Computed values

With r²SCAN, we obtain for Ge2N8PbSi3 (space group #6) a calculated bandgap of 1.8 eV. Calculations on Cu5Ir2 (space group #166) (lattice parameters set to Co2Cu5 values) with r²SCAN yield a calculated bandgap of 0.0 eV. Calculations on Mo3NbZr2 (space group #166) with HSE yield a calculated bandgap of 0.0 eV. Calculations on GaGe3Mn4 (space group #146) (+3.6% (10-10) biaxial strain) with r²SCAN yield a calculated bandgap of 0.0 eV.